Simulation summary

| crystal | space group | theory | G [GPa] | Young's modulus of elasticity [GPa] | Poisson's ratio σ | density ρ [g cm⁻³] | K [GPa] | universal elastic anisotropy (A$_{U}$) |
|---|---|---|---|---|---|---|---|---|
| Al$_{4}$ZnPd$_{5}$ | No. 123 | r2SCAN | 53.1 | 144 | 0.36 | 8.28 | 168 | 2.4 |
| AlAuCu$_{2}$ | No. 59 | r2SCAN | 48.8 | 132 | 0.36 | 10.7 | 153 | 0.40 |
| ScZrGa4 | Immm | r2SCAN | 54.7 | 139 | 0.27 | 6.59 | 98.4 | 2.2 |
| La2Rh3InGe4 | P-4m2 | r2SCAN | 37.2 | 101 | 0.36 | 8.37 | 119 | 0.69 |
| In$_{5}$CoCa | No. 123 | r2SCAN | 34.4 | 86.0 | 0.25 | 7.08 | 57.1 | 0.06 |
| PtNiTi$_{2}$ | No. 123 | r2SCAN | 76.4 | 202 | 0.32 | 10.1 | 186 | 0.88 |
| RhNi$_{2}$Cu$_{3}$O$_{6}$ | No. 12 | r2SCAN+U | 46.2 | 126 | 0.36 | 6.33 | 137 | 2.5 |
| BaSiF | No. 166 | r2SCAN | 32.3 | 81.3 | 0.26 | 4.43 | 56.0 | 0.45 |
| Ti$_{3}$SbN | No. 63 | r2SCAN | 62.4 | 165 | 0.32 | 6.25 | 148 | 1.1 |
| RhScY | No. 62 | r2SCAN | 16.3 | 45.7 | 0.41 | 5.92 | 81.1 | 1.0 |
| ZnIrRh$_{4}$ | No. 47 | r2SCAN | 123 | 319 | 0.30 | 13.5 | 263 | 0.46 |
| ordered Hf$_{0.5}$Zr$_{0.5}$GeAs | No. 99 | r2SCAN | 70.1 | 176 | 0.26 | 8.36 | 120 | 0.78 |
| GaFe$_{7}$N$_{2}$ | No. 225 | r2SCAN | 70.4 | 189 | 0.34 | 7.42 | 197 | 0.67 |
| VW | Pm-3m | r2SCAN | 60.3 | 168 | 0.39 | 13.5 | 259 | 0.76 |
| Sr2ZnAl | Amm2 | r2SCAN | 16.6 | 41.7 | 0.26 | 3.43 | 28.7 | 1.0 |
| rhodium tetrafluoride (RhF$_{4}$) | No. 14 | r2SCAN+rVV10 | 21.8 | 55.1 | 0.26 | 4.95 | 31.6 | 5.2 |
| CeNiGe | P63/mmc | r2SCAN | 38.1 | 101 | 0.33 | 7.84 | 91.4 | 0.35 |
| GaPtCa | No. 62 | r2SCAN | 25.6 | 70.2 | 0.37 | 8.52 | 91.4 | 0.86 |
| GaLaSi | No. 156 | r2SCAN | 56.6 | 135 | 0.20 | 5.78 | 70.8 | 0.78 |
| PtY$_{3}$Ge$_{3}$ | No. 12 | r2SCAN | 58.5 | 146 | 0.25 | 7.54 | 96.7 | 0.19 |
| Ba4PtO6 | R-3c | r2SCAN | 39.1 | 102 | 0.30 | 7.25 | 85.7 | 0.16 |
| InPd$_{3}$Sc$_{4}$ | No. 166 | r2SCAN | 36.9 | 99.4 | 0.35 | 6.72 | 107 | 0.10 |
| Sr3Ag2O5 | Immm | r2SCAN | 50.8 | 130 | 0.28 | 6.05 | 93.6 | 1.5 |
| Ir2TiSi | Cmcm | r2SCAN | 99.4 | 263 | 0.32 | 13.5 | 243 | 0.13 |